Calculated properties

Calculations on HfTi2C3 [No. 71] with Ziman's formula (on r²SCAN's electron-phonon coupling, with PBEsol's spin-orbit correction) yield a rise of the phonon-limited resistivity with temperature at 300 K in r2SCAN, with any correction for spin-orbit coupling of 0.516 % per K.
With Ziman's formula (on r²SCAN's electron-phonon coupling, with PBEsol's spin-orbit correction), we obtain for Sc3SbTe2 [No. 71] a rise of the phonon-limited resistivity with temperature at 300 K in r2SCAN, with any correction for spin-orbit coupling of 0.357 % per K.
Calculations on La2Pd6Sb [No. 166] (spin-orbit: if heavy) with Ziman's formula (on r²SCAN's electron-phonon coupling, with PBEsol's spin-orbit correction) yield a rise of the phonon-limited resistivity with temperature at 300 K in r2SCAN, with any correction for spin-orbit coupling of 0.343 % per K.
Calculations on Hf3N [No. 167] with Ziman's formula (on r²SCAN's electron-phonon coupling, with PBEsol's spin-orbit correction) yield a rise of the phonon-limited resistivity with temperature at 300 K in r2SCAN, with any correction for spin-orbit coupling of 0.379 % per K.
Calculations on W3B2 [No. 65] (spin-orbit: if heavy) with Ziman's formula (on r²SCAN's electron-phonon coupling, with PBEsol's spin-orbit correction) yield a rise of the phonon-limited resistivity with temperature at 300 K in r2SCAN, with any correction for spin-orbit coupling of 0.384 % per K.
Calculations on ordered Hf0.5Zr0.5Ge2 [No. 38] with Ziman's formula (on r²SCAN's electron-phonon coupling, with PBEsol's spin-orbit correction) yield a rise of the phonon-limited resistivity with temperature at 300 K in r2SCAN, with any correction for spin-orbit coupling of 0.366 % per K.
With Ziman's formula (on r²SCAN's electron-phonon coupling, with PBEsol's spin-orbit correction), we obtain for ScTeS [No. 63] a rise of the phonon-limited resistivity with temperature at 300 K in r2SCAN, with any correction for spin-orbit coupling of 0.365 % per K.
With Ziman's formula (on r²SCAN's electron-phonon coupling, with PBEsol's spin-orbit correction), we obtain for HfGe2 [No. 180] a rise of the phonon-limited resistivity with temperature at 300 K in r2SCAN, with any correction for spin-orbit coupling of 0.357 % per K.
With Ziman's formula (on r²SCAN's electron-phonon coupling, with PBEsol's spin-orbit correction), we obtain for Ta4GeC2 [No. 63] a rise of the phonon-limited resistivity with temperature at 300 K in r2SCAN, with any correction for spin-orbit coupling of 0.381 % per K.
With Ziman's formula (on r²SCAN's electron-phonon coupling, with PBEsol's spin-orbit correction), we obtain for HfZr2C3 [No. 164] a rise of the phonon-limited resistivity with temperature at 300 K in r2SCAN, with any correction for spin-orbit coupling of 0.508 % per K.
With Ziman's formula (on r²SCAN's electron-phonon coupling, with PBEsol's spin-orbit correction), we obtain for Lu3S4 [No. 139] a rise of the phonon-limited resistivity with temperature at 300 K in r2SCAN, with any correction for spin-orbit coupling of 0.369 % per K.
Calculations on Rh5Sn [Cmmm] with Ziman's formula (on r²SCAN's electron-phonon coupling, with PBEsol's spin-orbit correction) yield a rise of the phonon-limited resistivity with temperature at 300 K in r2SCAN, with any correction for spin-orbit coupling of 0.364 % per K.
Calculations on La3HfPd12 [No. 229] (spin-orbit: if heavy) with Ziman's formula (on r²SCAN's electron-phonon coupling, with PBEsol's spin-orbit correction) yield a rise of the phonon-limited resistivity with temperature at 300 K in r2SCAN, with any correction for spin-orbit coupling of 0.348 % per K.
With Ziman's formula (on r²SCAN's electron-phonon coupling, with PBEsol's spin-orbit correction), we obtain for LiMg3Hg [No. 63] a rise of the phonon-limited resistivity with temperature at 300 K in r2SCAN, with any correction for spin-orbit coupling of 0.373 % per K.
With Ziman's formula (on r²SCAN's electron-phonon coupling, with PBEsol's spin-orbit correction), we obtain for HfZrC2 [R-3m] (spin-orbit: if heavy) a rise of the phonon-limited resistivity with temperature at 300 K in r2SCAN, with any correction for spin-orbit coupling of 0.508 % per K.
With Ziman's formula (on r²SCAN's electron-phonon coupling, with PBEsol's spin-orbit correction), we obtain for NaHf3Te6 [No. 164] a rise of the phonon-limited resistivity with temperature at 300 K in r2SCAN, with any correction for spin-orbit coupling of 0.340 % per K.
Calculations on TaSe [No. 166] with Ziman's formula (on r²SCAN's electron-phonon coupling, with PBEsol's spin-orbit correction) yield a rise of the phonon-limited resistivity with temperature at 300 K in r2SCAN, with any correction for spin-orbit coupling of 0.350 % per K.
With Ziman's formula (on r²SCAN's electron-phonon coupling, with PBEsol's spin-orbit correction), we obtain for Sc6SbS5 [No. 12] a rise of the phonon-limited resistivity with temperature at 300 K in r2SCAN, with any correction for spin-orbit coupling of 0.364 % per K.
Calculations on Hf2NbAl [P4/mmm] (spin-orbit: if heavy) with Ziman's formula (on r²SCAN's electron-phonon coupling, with PBEsol's spin-orbit correction) yield a rise of the phonon-limited resistivity with temperature at 300 K in r2SCAN, with any correction for spin-orbit coupling of 0.351 % per K.
With Ziman's formula (on r²SCAN's electron-phonon coupling, with PBEsol's spin-orbit correction), we obtain for CaTh4Bi5 [No. 71] a rise of the phonon-limited resistivity with temperature at 300 K in r2SCAN, with any correction for spin-orbit coupling of 0.340 % per K.
With Ziman's formula (on r²SCAN's electron-phonon coupling, with PBEsol's spin-orbit correction), we obtain for HfZr12Al3 [P4/mmm] a rise of the phonon-limited resistivity with temperature at 300 K in r2SCAN, with any correction for spin-orbit coupling of 0.355 % per K.
Calculations on Sc5Sb4Te [No. 12] (spin-orbit: if heavy) with Ziman's formula (on r²SCAN's electron-phonon coupling, with PBEsol's spin-orbit correction) yield a rise of the phonon-limited resistivity with temperature at 300 K in r2SCAN, with any correction for spin-orbit coupling of 0.370 % per K.
Calculations on Sc5TeS5 [No. 12] with Ziman's formula (on r²SCAN's electron-phonon coupling, with PBEsol's spin-orbit correction) yield a rise of the phonon-limited resistivity with temperature at 300 K in r2SCAN, with any correction for spin-orbit coupling of 0.369 % per K.
With Ziman's formula (on r²SCAN's electron-phonon coupling, with PBEsol's spin-orbit correction), we obtain for B2 WMo [Pm-3m] a rise of the phonon-limited resistivity with temperature at 300 K in r2SCAN, with any correction for spin-orbit coupling of 0.378 % per K.
Calculations on Ti2WGe2 [No. 127] (spin-orbit: if heavy) with Ziman's formula (on r²SCAN's electron-phonon coupling, with PBEsol's spin-orbit correction) yield a rise of the phonon-limited resistivity with temperature at 300 K in r2SCAN, with any correction for spin-orbit coupling of 0.373 % per K.
Calculations on Sc4TaRu5 [R-3m] (spin-orbit: if heavy) with Ziman's formula (on r²SCAN's electron-phonon coupling, with PBEsol's spin-orbit correction) yield a rise of the phonon-limited resistivity with temperature at 300 K in r2SCAN, with any correction for spin-orbit coupling of 0.371 % per K.
Calculations on Ti2MoIr [No. 225] with Ziman's formula (on r²SCAN's electron-phonon coupling, with PBEsol's spin-orbit correction) yield a rise of the phonon-limited resistivity with temperature at 300 K in r2SCAN, with any correction for spin-orbit coupling of 0.384 % per K.
With Ziman's formula (on r²SCAN's electron-phonon coupling, with PBEsol's spin-orbit correction), we obtain for BaPd2Sn [No. 59] a rise of the phonon-limited resistivity with temperature at 300 K in r2SCAN, with any correction for spin-orbit coupling of 0.342 % per K.
Calculations on ZrTa3C4 [No. 139] with Ziman's formula (on r²SCAN's electron-phonon coupling, with PBEsol's spin-orbit correction) yield a rise of the phonon-limited resistivity with temperature at 300 K in r2SCAN, with any correction for spin-orbit coupling of 0.405 % per K.
With Ziman's formula (on r²SCAN's electron-phonon coupling, with PBEsol's spin-orbit correction), we obtain for ordered Hf0.8Ti0.2C [No. 87] a rise of the phonon-limited resistivity with temperature at 300 K in r2SCAN, with any correction for spin-orbit coupling of 0.492 % per K.
With Ziman's formula (on r²SCAN's electron-phonon coupling, with PBEsol's spin-orbit correction), we obtain for OsSi [No. 221] a rise of the phonon-limited resistivity with temperature at 300 K in r2SCAN, with any correction for spin-orbit coupling of 0.372 % per K.
With Ziman's formula (on r²SCAN's electron-phonon coupling, with PBEsol's spin-orbit correction), we obtain for Sc3HfN4 [Pm-3m] a rise of the phonon-limited resistivity with temperature at 300 K in r2SCAN, with any correction for spin-orbit coupling of 0.515 % per K.